When RbCuGaSb2O8 (P42/m) is calculated with HSE06, the calculated E_g (direct) is 2.90 eV. We ran HSE06 on TaBiLi2O6 (Pc) and found that its calculated E_g (direct) is 2.66 eV and its calculated band gap in the presence of spin-orbit coupling is 2.66 eV.